Calculated properties

Within AM05, a neutral vacant sulfur site (next to 2 Sr and 3 Y) in SrYCuS₃ (#11) (calculated in a cell of 36 atoms) (remark: doubtful) is found to have a M_tot per cell of 0.332 μB and a largest on-site spin moment of 0.073 μB.

Within r2SCAN meta-GGA, the (1 1 0) YScRhPt surface (#99) (film thickness 7.0 Å) is found to have a calculated bandgap of 0.0 eV.

Within HSE06 hybrid DFT, a hafnium substitutional on scandium in ScCu₂Al₃ (#191) (16.7% Hf doping) is found to have a DOS within ~0.4 eV of EF of 0.256 states/eV per atom.

Within r2SCAN+SOC, a gold substitutional on ruthenium in Ru₂B₃ (#194) (sublattice concentration 1/16) is found to have a DOS within ~0.4 eV of EF of 0.223 states/eV per atom.